Computed values

* monoclinic zirconium dioxide (P2_1/c), C_O-Ga_Zr complex, charge +1, at a 3-fold site of O, C1 symmetry, local vibrational mode: the highest of 2: r2SCAN (remark: the structure may be metastable in r2SCAN) mode kinetic energy fraction on the defect C 0.68, fraction of the mode's kinetic energy on an O atom 1.43 Å from the defect's C (larger fraction of 2 such atoms) 0.16, proportion of the vibrational mode's kinetic energy carried by an O neighbour 1.43 Å away from the C of the defect (lesser share of 2 such neighbours) 0.13
* an SnS-type monolayer of SnSiS2 (Si and S above, Sn and S below), in a form that is relaxed from a start with the two planes slid opposite ways, and the metals close together between the chalcogens, on the polar form's lattice: LDA (remark: not checked against measurements; the gap closes away from the polar form, so it's sensitive to the k-mesh) total energy minus that of the polar form -220.73 meV per 4-atom cell